{"formula": "ScMgAu2Zn2 (10-11) surface", "sg": "P-3m1, No. 164", "case": "Sc termination above Zn", "xc": "DFT-r2SCAN", "electron work function [eV]": 3.51}
{"formula": "TaNiP", "sg": "Pnma", "case": "(001) surface, ending in Ni over P", "xc": "DFT-r2SCAN", "electron work function [eV]": 4.67}
{"formula": "tetragonal BaNi2As2 (103) surface", "sg": "I4/mmm, No. 139", "case": "Ni termination above As", "xc": "DFT-r2SCAN", "electron work function [eV]": 3.57}
{"formula": "YRh3B2", "sg": "P6/mmm", "case": "(0001) surface, ending in 3 Rh over YB2", "xc": "DFT-r2SCAN", "electron work function [eV]": 4.86}
{"formula": "HfIr3", "sg": "Pm-3m", "case": "(111) surface, ending in HfIr3 over HfIr3", "xc": "DFT-r2SCAN", "electron work function [eV]": 4.79}
{"formula": "Ca5Ir3O12 (21-30) surface", "sg": "P-62m, No. 189", "case": "CaO termination above Ca (out of CaIr), O, CaO (out of CaO2) and CaIr", "xc": "DFT-r2SCAN", "electron work function [eV]": 2.96}
{"formula": "La3Ni3Si7", "sg": "Amm2", "case": "(001) surface, ending in half a plane of La over Si and 2 Si", "xc": "DFT-r2SCAN", "electron work function [eV]": 2.72}
{"formula": "Sc2SeS (10-11) surface", "sg": "R3m, No. 160", "case": "Sc termination above Se", "xc": "DFT-r2SCAN", "electron work function [eV]": 2.63}
{"formula": "YRh2 (110) surface", "sg": "Fd-3m, No. 227", "case": "YRh termination above Rh", "xc": "DFT-r2SCAN", "electron work function [eV]": 3.50}
{"formula": "Mg4ZrAg", "sg": "P4/mmm", "case": "(101) surface, ending in Mg over Mg and ZrAg", "xc": "DFT-r2SCAN", "electron work function [eV]": 3.74}
{"formula": "ScNb4C4 (110) surface", "sg": "I4/m, No. 87", "case": "NbC termination above C", "xc": "DFT-r2SCAN", "electron work function [eV]": 3.54}
{"formula": "AgGaTe2 (100) surface", "sg": "P-4m2, No. 115", "case": "GaTe termination above AgTe", "xc": "r²SCAN+rVV10", "electron work function [eV]": 4.29}
{"formula": "stannite Cu2MnSnSe4 (103) surface", "case": "half a plane of Cu termination above Se and Mn", "xc": "DFT-r2SCAN", "electron work function [eV]": 5.41}
{"formula": "bcc Mo (100) surface", "case": "Mo termination above Mo", "xc": "DFT-r2SCAN", "electron work function [eV]": 3.78, "experiment": "work function 4.3 eV (bcc, (100) face, field emission)"}
{"formula": "DyCu4Ag (111) surface", "sg": "F-43m, No. 216", "case": "Ag termination above Cu", "xc": "DFT-r2SCAN", "electron work function [eV]": 4.37}
{"formula": "Cu3AsSe2S2", "sg": "C2", "case": "(001) surface, ending in Cu over Se", "xc": "DFT-r2SCAN", "electron work function [eV]": 4.49}
{"formula": "YbOs2Si2", "sg": "I4/mmm", "case": "(001) surface, ending in Si over 2 Os", "xc": "DFT-r2SCAN", "electron work function [eV]": 4.85}
{"formula": "Mn2CoGe", "sg": "Imm2", "case": "(011) surface, ending in half a plane of Mn over Ge", "xc": "DFT-r2SCAN", "electron work function [eV]": 4.04}
{"formula": "SrPdPt (011) surface", "sg": "Imma, No. 74", "case": "half a plane of Pd termination above Sr", "xc": "DFT-r2SCAN", "electron work function [eV]": 2.55}
{"formula": "Mg5Al7O16 (100) surface", "sg": "P2/m, No. 10", "case": "half a plane of O termination above MgAl, 2 O and Mg2Al2O4", "xc": "DFT-r2SCAN", "electron work function [eV]": 5.83}
{"formula": "LaAg2Si2 (001) surface", "sg": "I4/mmm, No. 139", "case": "2 Ag termination above Si", "xc": "DFT-r2SCAN", "electron work function [eV]": 3.89}
{"formula": "C15 YFe2 (110) surface", "case": "Fe termination above YFe", "xc": "DFT-r2SCAN", "electron work function [eV]": 3.80}
{"formula": "Ti2Sn3 (101) surface", "sg": "Cmce, No. 64", "case": "2 Sn termination above Ti", "xc": "DFT-r2SCAN", "electron work function [eV]": 4.31}
{"formula": "Y4Mg3Ru2 (10-1) surface", "sg": "P2/m, No. 10", "case": "half a plane of Mg termination above YMg", "xc": "DFT-r2SCAN", "electron work function [eV]": 3.28}
{"formula": "Hf3TiN2", "sg": "Amm2", "case": "(011) surface, ending in half a plane of Hf over N and Ti", "xc": "DFT-r2SCAN", "electron work function [eV]": 3.70}
{"formula": "ZrTi3N4 (100) surface", "sg": "Pm-3m, No. 221", "case": "ZrTiN2 termination above Ti2N2", "xc": "DFT-r2SCAN", "electron work function [eV]": 2.17}
{"formula": "MnGa3 (100) surface", "sg": "P42/mnm, No. 136", "case": "2 Ga termination above Mn", "xc": "DFT-r2SCAN", "electron work function [eV]": 4.14}
{"formula": "Ba3Ge5 (110) surface", "sg": "Cmcm, No. 63", "case": "Ge termination above Ge and 2 Ba", "xc": "DFT-r2SCAN", "electron work function [eV]": 2.68}
{"formula": "Sr6TaO8 (100) surface", "sg": "Fm-3m, No. 225", "case": "O termination above Sr4O2", "xc": "DFT-r2SCAN", "electron work function [eV]": 2.76}
{"formula": "Sc2CuAu (100) surface", "sg": "Fm-3m, No. 225", "case": "2 Sc termination above CuAu", "xc": "DFT-r2SCAN", "electron work function [eV]": 3.58}
{"formula": "Ba3Zn2P4 (010) surface", "sg": "C2/m, No. 12", "case": "Ba3Zn2P4 termination above Ba3Zn2P4", "xc": "r²SCAN+rVV10", "electron work function [eV]": 2.93}
{"formula": "MgRu2Ga2 (100) surface", "sg": "P4/mbm, No. 127", "case": "Mg termination above Ga", "xc": "DFT-r2SCAN", "electron work function [eV]": 3.42}